Computed values

Formula  Symmetry  System  Functional  Remark  Surface formation energy [J m-2]
Cu$_{2}$Al  P$\bar{3}$m1  (10$\bar{1}$0) surface, 10.7-Å-thick slab  DFT-LDA  doubtful: it includes the strain energy of another functional's geometry  1.87
Sr$_{3}$PdSn$_{3}$Bi$_{2}$  P$\bar{6}$2m  (10$\bar{1}$0) surface, 21.2-Å-thick slab  WC  doubtful: it includes the strain energy of another functional's geometry  0.56
LaRu2SiAs  I4mm  (100) surface, 8.4 Å film  SG4  doubtful: it includes the strain energy of another functional's geometry  2.01
Au$_{3}$Cu  R$\bar{3}$m  (11$\bar{2}$0) surface, 8.5-Å-thick slab  EAM (force field)  -  1.53